Simulation summary

Within DFT-LDA, Cu5SnSi (space group P4/mmm) (-3% uniaxial strain along [110]) is found to have a computed band gap Eg of 0.00 eV. silicon(IV) sulfide (space group P6_322) was studied in PBEsol0, where its computed band gap Eg equals 3.29 eV. Co2PdNi6 (space group C2/m) was studied in BLYP, where its computed band gap Eg equals 0.00 eV. Ba2PrRuO6 (space group P4/mmm) (+3% uniaxial strain along [100]) was studied in HLE17 (remark: doubtful), where its computed band gap Eg equals 0.00 eV. Within HSE03, Fe4ZnGa3 (space group R-3m) is found to have a computed band gap Eg of 0.00 eV. Within HISS, Cr3Pt13 (space group Amm2) (using the Cr3Ir13 cell parameters) is found to have a computed band gap Eg of 0.00 eV. Within GGA-PBEsol, TiFeNiZn (space group F-43m) is found to have a computed band gap Eg of 0.00 eV. Within HSE, NbNi3 (space group Pmmn) (sheared by +1.5% between the [010] and [100] axes) is found to have a computed band gap Eg of 0.00 eV. HfO2 (space group P42/nmc) (+1.5% shear strain between [001] and [110]) was studied in HSE, where its computed band gap Eg equals 6.37 eV. When unstrained HfO2 (monoclinic, P21/c) is measured, the band gap is 5.8 eV. WMo2O8 (space group P-3m1) was studied in N12-SX, where its computed band gap Eg equals 0.00 eV. Within TASK, Zn2Cd6S7Se (space group P3m1) is found to have a computed band gap Eg of 2.20 eV. Ti2CrIr2CuGa2 (space group P-4m2) (P-4m2 ordering, 100% unlike pairs) was studied in BEEF-vdW, where its computed band gap Eg equals 0.00 eV.